Simulation summary

Mg4SnSiO8 (space group F-43m) was studied in PBE (remark: doubtful: it includes the strain energy of another functional's geometry), where its energy of mixing ΔE_mix (reference states: Mg2SnO4 and Mg2SiO4, both in space group Fd-3m) equals 29.81 meV/atom.